Calculated properties

| formula | symmetry | case | method | remark | maximum zone-center phonon frequency (no LO-TO splitting) [cm⁻¹] |
|---|---|---|---|---|---|
| Cs2PdF3Cl | Amm2, orthorhombic | - | r²SCAN | without LO-TO splitting | 500 |
| IST | Immm, orthorhombic | - | GGA-PBEsol | without LO-TO splitting | 129 |
| gallium niobate | C2/m, monoclinic | -0.75% biaxial strain in the (001) plane | r²SCAN | without LO-TO splitting | 921 |
| LiAlS2 | I-42d | - | r²SCAN | without LO-TO splitting | 441 |